Simulation summary

Formula & Symmetry & System & Theory & Remark & Result \\
\hline
rock-salt InAs & Fm-3m & Ir substituting for In, 1 in 16 & r2SCAN+SOC & doubtful & substitution energy E$_{sub}$ -0.13 eV \\
Ba2AuCu & Amm2 & (010) surface, 9.1 Å film & HSE03 & doubtful: it includes the strain energy of another functional's geometry & E$_{surf}$ 0.50 J m⁻² \\
ordered GaP$_{0.375}$As$_{0.625}$ & R3m, No. 160 & neutral vacancy on the As sublattice (site 1 of 5), 48 atoms per supercell & hybrid DFT (HSE06) & - & calculated max. energy gap near E$_F$ 0.340 eV; calculated energy of the lowest unoccupied state relative to the highest occupied state 0.000 eV \\
Al$_5$As$_6$Ga & Pmm2, No. 25 & neutral interstitial H, 24-atom simulation cell, with respect to the elemental phases & TPSS & doubtful: it includes the strain energy of another functional's geometry & E$_f$ 1.68 eV \\
HfNScZr$_2$ & P2/m, No. 10 & Zr-site Sn, substituted fraction x = 1/12 & DFT (r2SCAN) & - & substitution energy E$_{sub}$ 1.08 eV \\
ordered BiSbS$_{0.5}$Te$_{2.5}$ & P$\bar{1}$, No. 2 & Sb-site Hf, substituted fraction x = 1/6 & DFT (LDA) & doubtful: it includes the strain energy of another functional's geometry & substitution energy E$_{sub}$ -1.98 eV \\
InGa2TeSSe & Cm & - & r2SCAN+D3(BJ) & - & heat of formation -0.57 eV per atom \\
BiInS & - & S-site Se in a sheet, substituted fraction x = 1/12 & HISS & - & CBM depth below vacuum 3.15 eV \\
Ba2AgAuSb2 & P-6m2 & Sn substituting for Sb (next to 3 Ag), 1 in 8 & hybrid DFT (HSE06) & - & substitution energy E$_{sub}$ 1.33 eV \\
AsSZr & Immm, No. 71 & - & hybrid DFT (HSE06) & doubtful: it includes the strain energy of another functional's geometry & heat of formation -1.40 eV per atom \\
Bi$_2$Hf$_6$Si & P31m, No. 157 & - & OFR2 & - & density of electronic states g(E) within roughly 0.4 eV on either side of the Fermi level 0.576 states/eV per atom \\
ScAgCuIn & F-43m & (110) surface, 13.8 Å film & AM05 & - & calculated electronic band gap 0.00 eV \\